Calculated properties

InAuPdLa (11-20) (R3m), 9.4 Å film; r2SCAN; WF: 3.7 eV
Ta5CN4 (P-6m2), neutral Ta vacancy (site 1 of 3), 40-atom cell, from the pure elements; HSE06 (remark: doubtful: it includes the strain energy of another functional's geometry); energy of formation: 4.4 eV
Au3Y (Pmmn), copper on the gold site (site 1 of 2), 1 in 24; r2SCAN; substitution energy: 0.8 eV
AlLaGeO5 (C2/c); PBEsol+D3; enthalpy of formation: -2.8 eV/atom
SnAg2SrS4 (I222); PET-OMat-S+D3(BJ) (machine-learned potential); bulk modulus: 45 GPa
NiPd (11-20) (P3m1), 4.0 Å film; r2SCAN; N(E) within ~0.2 eV of EF: 0.958 states/eV per atom; spin polarization near the Fermi level: -66.64 %; maximum spin magnetic moment on a single atom: 1.031 μ_B
Nb3Te4 (P63/m), vanadium on the niobium site, 1 in 12; BEEF-vdW; N(E) within ~0.4 eV of EF: 0.497 states/eV per atom
ZnCd2S2Te (11-20) (P3m1), 6.2 Å film; r2SCAN; VBM depth below vacuum: 5.8 eV
Au3SrBa (Amm2); PET-OMAD-S (machine-learned potential); modulus of rigidity (Hill average): 15.52 GPa; aggregate Young's modulus Y (VRH): 41.57 GPa; highest Γ-point phonon frequency of the simulation cell: 134.3 1/cm; mixing energy relative to Ba2Au3 and Sr2Au3 in the Cmcm structure: 7.808 meV per atom; Voigt-Reuss-Hill Poisson ratio ν_VRH: 0.339; longitudinal sound velocity vl (polycrystalline): 2.565 km/s
PdNbSi (110) (Pnma), 4.9 Å film; r2SCAN; average nearest-neighbor distance: 2.455 angstrom; extent of the slab's atomic coordinates along the surface normal: 3.703 angstrom; minimum nearest-neighbour distance: 2.364 angstrom
SnTi2 (P63/mmc); PBEsol+U (remark: doubtful: the average over energy may be far from the value at the Fermi level itself, and can even change the other way); N(E) within ~0.4 eV of EF: 0.913 states/eV per atom
Co2MnFe6 (R-3); HSE06; magnetic moment: 2.8 μB per atom
Ti2C (Pnma), (100) surface, 5.0 Å film; r2SCAN+D3(BJ)-ATM; E_surf: 2.9 J/m²
Hf2SnSb3 (P-4m2); SCAN; N(E) within ~0.4 eV of EF: 0.338 states/eV per atom
Pt2Ta2HfS10 (P-1), neutral native platinum interstitial, 30-atom cell; vdW-DF2; N(E) within ~0.4 eV of EF: 0.316 states/eV per atom
Sr4SSe3 (P2/c), tellurium on the selenium site (site 3 of 3), 1 in 12; evGW0@r2SCAN; theoretical maximum bandgap in the neighbourhood of the Fermi energy: 3.620 eV; theoretical energy of the lowest unoccupied state relative to the highest occupied state: 3.620 eV
Al3InSb4 (R3m); r2SCAN; length of lattice vector a: 4.436 angstrom; lattice parameter c: 43.51 angstrom
Mg4Ti2SiGeN8 (Pm); AM05; CBM effective mass: 1.13 mₑ
Ti5Si3 (P63/mcm), Y substituting for Ti (8-fold site), 1 in 20; PBEsol; substitution energy: 2.4 eV
InSnSbTe4 (R3m), 2D sheet, 1 layer; r2SCAN+rVV10 (remark: doubtful); EA: 4.9 eV
Cd5PbS2Se4 (Cm), neutral interstitial hydrogen, 36-atom cell, from the pure elements; r2SCAN; energy of formation: 1.4 eV
ZnCaBa (P21/m); r2SCAN; length of lattice vector a: 4.499 angstrom; unit-cell parameter b: 4.491 angstrom; lattice parameter c: 11.85 angstrom; volumetric mass density: 3.431 g/cc; average nearest-neighbor distance: 3.067 angstrom; average bond length from Zn to its 2 closest atoms: 2.606 angstrom
Pt4HfSe10 (P-3m1), neutral interstitial hydrogen, 45-atom cell; r2SCAN+D3(BJ)-ATM; N(E) within ~0.4 eV of EF: 0.168 states/eV per atom
Zn3Fe4 (101) (I4/mmm), 8.6 Å film; BEEF-vdW; WF: 4.1 eV